formula; case; method; remark; result
Sr-deficient perovskite SrTiO3 with 1 Sr-site vacancy and 2 Sr-site Y per 8 f.u.; lowest-energy configuration found, zero stress, space group Pmm2; PBEsol; not checked against measurements; calculated electronic band gap 1.9 eV
H3O⁺-mediated Ge–Si bond hydrolysis in Ge(SiH3)(OH)2–SiH3 (SiGe cluster model) in aqueous solution; 3 more waters included explicitly, 1 mol dm⁻³ etchant, proceeds directly with no adduct; ωB97M-V/SMD//B3LYP-D4; "this method missed its lab check; probably too high, as the hydronium must stay beside the bond"; "electronic energy of the pre-reaction complex with respect to the separated reactants -48.1 kJ mol⁻¹; electronic energy of the transition state relative to the separated reactants (Ge-O forms, Ge-Si breaks and 3 H transfers) 128.2 kJ/mol; electronic energy of the post-reaction complex with respect to the separated reactants -61.0 kJ mol⁻¹"
dissociation of adsorbed CH2C(O)CHC(CH2)O into adsorbed CH2C(O)CHC(CH)O and H on Ru(10-11); -; rev-vdW-DF2; -; "dTS(C-H), breaking bond 1.60 angstrom; ν_imag of the transition state (magnitude, slab frozen) 891 cm⁻¹; net QTAIM charge on the adsorbate in the transition state -1.40 e; zero-point energy correction to the forward activation energy -0.18 eV"
reaction Ir(EtCp)(cod)* → Ir(cyclo[CH2CH2CHCHCH2CHCHCH])(EtCp)* + H* on Al/Ir-terminated IrAl(110) precovered with 4.5 Al per nm²; 1.79 nm² cell, cod: 1,5-cyclooctadiene; rev-vdW-DF2; -; "dTS(C-H), breaking bond 1.45 angstrom; ν_imag of the transition state (magnitude, slab frozen) 1006 cm⁻¹; net QTAIM charge on the adsorbate in the transition state -2.29 e; zero-point energy correction to the forward activation energy -0.19 eV"
InGaZnO4 (amorphous); "Zn atom (neighbours O at 1.90, 1.91 and 2.03 Å; H at 1.80 Å; nearest metal Ga at 3.07 Å; 1.8 Å from the defect) at an O vacancy holding one H (charge +1; as H on metal; the missing O was bonded to 1 In, 1 Ga and 1 Zn; nearest metals Zn at 1.9 Å, Ga at 2.0 Å, In at 2.2 Å, Ga at 2.6 Å and Ga at 2.9 Å)"; r²SCAN ΔSCF; "not checked against measurements; a learned potential made the glass; without the cell's charged background, about 0.2 eV higher per unit of positive charge"; EB(Zn 2p) − ⟨EB(Zn 2p, defect-free film)⟩ 0.24 eV
tricarbonyl(1,3-cyclohexadiene)ruthenium adsorbed on amorphous SiO2 with 4.1 Si-CH3 per nm²; coverage 0.69 per nm², intact; r²SCAN+rVV10; one small patch, and a learned potential made the glass; shortest non-bonded adsorbate H to surface O distance 2.40 angstrom
Mn substituting for Cu at the (112)[1-10] symmetric tilt grain boundary in θ-CuAl2; number of solute atoms per unit GB area = 1.21 nm⁻²; RPBE; "not checked against measurements; may include another fault beside the boundary; a lower structure may exist"; E_seg (best site, relative to the matching site in bulk CuAl2, negative if bound) -0.46 eV
gas-phase dissociation WOCl4(AsH3)⁺ (in loosely held pieces) → WOCl4⁺ + AsH3; -; ωB97M-V//ωB97X-D3(BJ); "not checked against measurements; DFT may falsely share the charge between the ion's pieces"; reaction energy for dissociation at 0 K 1.48 eV